Computed values

According to r2SCAN, O_{i} diffusion in VSi2 (vanadium disilicide) in P6222 (at the highest saddle for diffusion in three dimensions, O next to 2 Si and 1 V) has a lower vibrational energy ħω of O perpendicular to the migration path (host atoms fixed) of 75 meV and a vibrational quantum of O for the higher of two modes orthogonal to the reaction coordinate (rigid host) of 88 meV.
According to r2SCAN, O migration by the interstitial mechanism in Nb2N in P-31m (at the highest saddle for diffusion in three dimensions, O next to 4 Nb and 3 N) has a lower vibrational energy ħω of O perpendicular to the migration path (host atoms fixed) of 79 meV and a vibrational quantum of O for the higher of two modes orthogonal to the reaction coordinate (rigid host) of 82 meV.